First-principles data

* freestanding (101)-oriented ZrO2 thin film 8 cation layers thick, cut from the ferroelectric orthorhombic Pca2_1 phase, clean slab at +1.5% equibiaxial strain, polar axis along [001]: r2SCAN+rVV10 (remark: not checked against measurements; includes the effect of the field from its faces' net charge; it may have no barrier to the lower form; only metastable) excess stress per face along the cell's 5.14 Å edge (positive if tensile) -3.61 N/m, excess stress per face perpendicular to the cell's 5.14 Å edge (positive if tensile) 1.52 N/m, magnitude of the shear excess stress per face along the cell's 5.14 Å edge 0.52 N/m